Simulation summary

Formula	Symmetry	Functional	Remark	Mixing energy relative to SnSiS<sub>4</sub> and TiSiS<sub>4</sub> in the P-4m2 structure [meV per atom]
Ti<sub>3</sub>SnSi<sub>4</sub>S<sub>16</sub>	No. 119	LDA	doubtful: the cell and its end members may not have kept one structure	3.943